Simulation summary

With r²SCAN, we obtain for the (001) surface of HT-TiPtGe (space group Pnma) (11.2 Å film) a work function of 4.4 eV.
With HISS, we obtain for the (11-20) surface of Pt₂AgB (space group No. 160) (9.1 Å thick layer) a work function of 4.8 eV.
With HSE06, we obtain for the (001) surface of ScNi4As2 (space group P42/mnm) (9.3 Å film) a work function of 4.6 eV.
Calculations on the (10-10) surface of Sr₂Zn₆Ga₃ (space group No. 189) (20.0 Å thick layer) with PBEsol yield a work function of 3.3 eV.